DFT results

Task: estimate the r²SCAN result for the (100) facet of monoclinic Li₅MgMn₂N₃S (space group Pc).
Answer: surface energy 0.8 J/m2

Task: estimate the r²SCAN result for the (100) facet of monoclinic NaCaMgAlSi₄O₁₂ (space group C2).
Answer: surface energy 1.9 J/m2

Task: estimate the r2SCAN+rVV10 result for the (210) facet of cubic Y₈CoPd₇Sb₈ (space group F-43m) (no spin).
Answer: surface energy 1.5 J/m2

Task: estimate the r²SCAN result for the (331) facet of cubic ScZnIn (space group F-43m).
Answer: surface energy 1.4 J/m2